Computed values

crystal, case, theory, remark, result
α-quartz SiO2(10-10) at 7.6 vicinal silanol groups/nm², "etch step (*O)2Si(OH)2 + H2O(g) → (*O)Si(OH)3 + *OH (H2O breaking the Si-O back bond, with a neighbouring group of the surface as the proton's relay; once the site has reacted with 1 H2O), 1.31 nm² cell", rev-vdW-DF2//r²SCAN+rVV10, not checked against measurements, E_ads of the reactant (negative if bound) -0.63 eV; product energy relative to the separated reactants 0.02 eV; reaction energy from separated reactants to product at the most favorable site found -0.31 eV
clean InAs(110), "etch step *InF2 + F2(g) → *InF2-F + F (on 1 As and 1 In) (F2 splitting its F-F bond; once the site has reacted with 2 F2), 1.57 nm² cell", RPBE//r²SCAN+rVV10, not checked against measurements, reactant adsorption energy before reaction (negative means binding) 0.03 eV; reaction energy relative to the separated reactants -4.50 eV
fivefold-coordinated site on ScF3(100), "ligand transfer F* + SiHCl(CH3)2 → Cl* + SiHF(CH3)2, which hands Cl to a top Sc atom (originally bonded to 5 F), 1.62 nm² cell", HSE06-D3(BJ)//r²SCAN+rVV10, not checked against measurements, reactant adsorption energy before reaction (negative means binding) -1.02 eV; reaction energy from the separated reactants to the separated products -0.26 eV; E(adsorbed products) − E(separated reactants) -1.03 eV; reaction energy of the product desorption step 0.77 eV
amorphous Ta2O5 surface bearing 4.7 OH per square nanometer, "etch step *Ta + *OH + HF(g) → *Ta-F + H2O(g) (HF turning OH into H2O), at a site with one Ta that starts bonded to O at 1.90, O at 1.90, O at 1.90, O at 2.04, O at 2.09 and O at 2.10 Å, 1.27 nm² cell", r²SCAN+rVV10, "not checked against measurements; one patch of a glass that a learned potential made; other bonds change too; the surface is metastable, as it has a lower form", E_ads of the reactant (negative if bound) -1.05 eV